DFT results

Task: estimate the DFT (PBEsol) result for monoclinic Sr2Zr3N5 (P2_1/m, no. 11).
Answer: modulus of rigidity (G) 119 GPa and elastic modulus 284 GPa

Task: estimate the DFT (r2SCAN) result for V3Ga2N (P4132).
Answer: modulus of rigidity (G) 122 GPa and elastic modulus 309 GPa

Task: estimate the DFT (r2SCAN) result for trigonal Ca2Hg3CdO6 (P-3m1, no. 164).
Answer: modulus of rigidity (G) 15 GPa and elastic modulus 42 GPa

Task: estimate the DFT (r2SCAN) result for orthorhombic TiIr (Cmcm, no. 63).
Answer: modulus of rigidity (G) 90 GPa and elastic modulus 238 GPa

Task: estimate the r2SCAN+rVV10 result for CdAl4As4Te (I-4).
Answer: modulus of rigidity (G) 34 GPa and elastic modulus 88 GPa

Task: estimate the DFT (r2SCAN) result for Li3Ga3As4O12 (I-43d).
Answer: modulus of rigidity (G) 13 GPa and elastic modulus 35 GPa

Task: estimate the DFT (r2SCAN) result for trigonal Rh7Pt3Sn2 (P-3m1, no. 164).
Answer: modulus of rigidity (G) 83 GPa and elastic modulus 224 GPa

Q: What does DFT (PBEsol) give for Sc3C2 (Fddd)?
A: The modulus of rigidity (G) is 74 GPa and the elastic modulus is 180 GPa.